* Ag8BiGa7O16(-111) (space group No. 1): DFT (r2SCAN) (remark: may be polar) surface energy 0.76 J/m²
* Ga16MoSe32Te7(101) (space group No. 87): DFT (r2SCAN) surface energy 0.34 J/m²
* PdPt2Si(111) (space group No. 62): DFT (r2SCAN) surface energy 1.61 J/m²
* CoNb4Si(310) (space group No. 124), no spin: DFT (PBEsol) surface energy 2.90 J/m²